DFT results

substitutional Cl on Mo sites at the (103)[010] symmetric tilt grain boundary of C11b-MoSi2, one solute per 0.99 nm² of boundary area
functional: RPBE
remark: not checked against measurements
Rice-Wang ΔW_sep per solute, most favorable free-surface site on either side of the fracture (< 0 embrittling): -5.70 eV

interfacial Ni in the Cu(111)/Ta-TaN(0001) coincidence interface (Ta-terminated TaN, WC structure type), A = 0.66 nm² per solute, coincidence lattice of 4:3 surface meshes, azimuthal rotation 30°, TaN strained by -0.6% and -0.6%
functional: r2SCAN
remark: this method missed its lab check; an idealized interface, with no sites tried inside the TaN; the host has moments that may be an artifact; the conductor would break within itself first
Rice-Wang ΔW_sep per solute, solute retained on the cleaved Cu surface (< 0 embrittling): 0.33 eV
work of separation with solute minus that without, per area (solute on the Cu side of the fracture): 0.08 J/m2

C_Si at the CoSi2(111)/3C-SiC(111) coincidence interface with Si termination on both sides, A = 1.10 nm² per solute, coincidence lattice of 9:13 surface meshes, azimuthal rotation 13.9°, SiC strained by 1.5% and 1.5%
functional: RPBE
remark: the same calculation in r2SCAN missed its lab check; an idealized interface, with no sites tried inside the SiC; includes a transfer of charge that parted faces wouldn't have
free-surface minus interface segregation energy per solute atom (Rice-Wang, negative = embrittling), with the solute on the SiC fracture surface: 0.36 eV

interfacial F in the Cu(111)/SiO2(0001) coincidence interface (crystalline SiO2, α-quartz structure, O-terminated), A = 0.66 nm² per solute, coincidence lattice of 4:1 surface meshes, azimuthal rotation 0°, SiO2 strained by 2.8% and 2.8%
functional: PBEsol
remark: the same calculation in r2SCAN missed its lab check; an idealized interface, with no sites tried inside the SiO2; the fracture surfaces are metastable; the conductor would break within itself first; the bare oxygen-rich face may have a lower form
Rice-Wang ΔW_sep per solute, solute retained on the cleaved Cu surface (< 0 embrittling): -1.02 eV

Ti at the coincidence interface of Ru(0001) with Ti(0001), one solute atom per 1.01 nm², matched at 16:13 surface cells, rotated by 13.9°, Ti strained by 2.2% and 2.2%
functional: RPBE
remark: the same calculation in r2SCAN missed its lab check; an idealized interface, with no sites tried inside the Ti; the conductor would break within itself first
Rice-Wang ΔW_sep per solute, solute retained on the cleaved Ru surface (< 0 embrittling): -0.33 eV

W-doped Σ13 (31-40)[0001] symmetric tilt grain boundary in hcp Ru, one solute per 0.83 nm² of boundary area
functional: r2SCAN
remark: only its sign was checked against measurements; the host has moments that may be an artifact
Rice-Wang ΔW_sep per solute, most favorable free-surface site on either side of the fracture (< 0 embrittling): 0.00 eV
change in ideal work of separation per area, solute in its most stable free-surface site on either side: 0.00 J/m2

substitutional S on Si sites at the (114)[1-10] symmetric tilt grain boundary of C11b-WSi2, one solute per 0.82 nm² of boundary area
functional: r2SCAN
remark: not checked against measurements
free-surface minus interface segregation energy per solute atom (Rice-Wang, negative = embrittling), with the solute at its as-cleaved surface site: -1.33 eV
work of separation with solute minus that without, per area (solute not moved to another surface site after cleavage): -0.26 J/m2
E_seg^FS (substitutional in bulk WSi2 → as-cleaved surface site, negative = bound): -2.91 eV

fcc Ir Σ3(111)[1-10] symmetrical tilt grain boundary with Cl solute, one solute per 0.77 nm² of boundary area
functional: RPBE
remark: only its sign in r2SCAN was checked against measurements
free-surface minus interface segregation energy per solute atom (Rice-Wang, negative = embrittling), with the solute at its as-cleaved surface site: -4.56 eV

interstitial F at the Σ7 (321)[-111] symmetric tilt grain boundary in CsCl-type RuAl, one solute atom per 1.00 nm²
functional: RPBE
remark: not checked against measurements
free-surface minus interface segregation energy per solute atom (Rice-Wang, negative = embrittling), with the solute at its as-cleaved surface site: -2.45 eV

interfacial W at coincident Mo(110)/TiN(001), A = 0.84 nm² per solute, coincidence lattice of 12:10 surface meshes, azimuthal rotation 26.2°, TiN strained by -1.9% and -4.1%
functional: RPBE
remark: the same calculation in r2SCAN missed its lab check; an idealized interface, with no sites tried inside the TiN; the fracture surfaces are metastable
free-surface minus interface segregation energy per solute atom (Rice-Wang, negative = embrittling), with the solute on the TiN fracture surface: 5.21 eV

S→Al substitution (S in place of Al) at the Σ3 (111)[1-10] symmetric tilt GB in CsCl-structure NiAl, one solute per 0.57 nm² of boundary area
functional: r2SCAN
remark: not checked against measurements
Rice-Wang ΔW_sep per solute, most favorable free-surface site on either side of the fracture (< 0 embrittling): -2.36 eV
change in ideal work of separation per area, solute in its most stable free-surface site on either side: -0.67 J/m2
free surface segregation energy E_seg (bulk NiAl substitutional reference, solute in its lowest-energy site on either fracture surface, exothermic negative): -3.32 eV

Si-site Ru at the Σ11 symmetric tilt grain boundary with (113) boundary plane and [1-10] tilt axis in fluorite CoSi2, one solute per 0.94 nm² of boundary area
functional: PBEsol
remark: not checked against measurements; the fracture surfaces are metastable
free-surface minus interface segregation energy per solute atom (Rice-Wang, negative = embrittling), with the solute at its as-cleaved surface site: 0.93 eV